formula  case  functional  ²⁷Al C_Q [MHz]  integrated spin magnetization in the atom's Voronoi volume [electrons]
alpha-aluminium oxide  point defect P_Al, charge -1, spin 1/2, about C3 symmetry, nucleus: Al with 6 O at 1.87 to 1.98 Å, 3.18 Å from the atom with the most spin  PBEsol on HSE06 geometries  2.23  0.011